Calculated properties

Ti2Nb4Ni5Ru intermetallic (No. 107) was studied in optB86b-vdW, where its electronic density of states near the Fermi level (within about 0.4 eV) equals 0.939 states/eV per atom.
SrCaHg4 (Cm) was studied in HSE06, where its electronic density of states near the Fermi level (within about 0.4 eV) equals 0.470 states/eV per atom.
Within r2SCAN, Ba2Cd intermetallic (No. 12) is found to have an electronic density of states near the Fermi level (within about 0.4 eV) of 0.962 states/eV per atom and a maximum phonon frequency at Γ (simulation cell) of 83.64 cm-1.
CdPbSnSe2Te (No. 44) was studied in WC, where its electronic density of states near the Fermi level (within about 0.4 eV) equals 0.129 states/eV per atom.
BaLa3Al8 intermetallic (No. 156) was studied in HSEsol, where its electronic density of states near the Fermi level (within about 0.4 eV) equals 0.511 states/eV per atom.
Within PBEsol, Y2VFeO2Se4 (C2/m) is found to have an electronic density of states near the Fermi level (within about 0.4 eV) of 0.718 states/eV per atom, an electron spin polarization in an energy window around EF of 1.80 %, a polycrystalline shear modulus in the Voigt-Reuss-Hill approximation of 60.92 GPa, a modulus of elasticity (Hill average) of 153.0 GPa, a maximum phonon frequency at Γ (simulation cell) of 497.7 cm-1 and a highest spin magnetic moment among all atomic sites of 1.252 μB.
Mg3Pd6Ag2Au (C2/m) (-0.8% biaxial strain in the (001) plane) was studied in r2SCAN, where its electronic density of states near the Fermi level (within about 0.4 eV) equals 0.324 states/eV per atom, its strain energy Es equals 1.631 meV/atom and its direction-averaged in-plane stress σip (positive for tension) equals -2.084 GPa.
the barium platinum arsenide BaPtAs (No. 187) was studied in HSE06, where its electronic density of states near the Fermi level (within about 0.4 eV) equals 0.524 states/eV per atom and its maximum phonon frequency at Γ (simulation cell) equals 206.8 cm-1.